At the r2SCAN+rVV10 level, C₃₀H₃₆N₂O₂ (P1̄, triclinic) shows a field gradient Vzz (O) of -15.3 ×10²¹ V/m², a field gradient's asymmetry (O) of 0.31, a quadrupole coupling size (O) of 9.47 MHz, a highest NQR line (O) of 2.79 MHz, a field gradient Vzz (N) of -6.95 ×10²¹ V/m² and a field gradient's asymmetry (N) of 0.29. At the r2SCAN+rVV10 level, Rb₄IrSbCl₁₂ (P4/mmm, tetragonal) shows a field gradient Vzz (Rb) of -1.30 ×10²¹ V/m², a field gradient's asymmetry (Rb) of 0.33, a quadrupole coupling size (Rb) of 4.18 MHz, a highest NQR line (Rb) of 2.13 MHz, a field gradient Vzz (Sb) of 0.92 ×10²¹ V/m² and a field gradient's asymmetry (Sb) of 0.00.